Q: What does DFT (r2SCAN) give for the (110) surface of Sc5PdGa4 in P4/mmm (7.0 Å film)?
A: The surface energy is 1.32 J/m².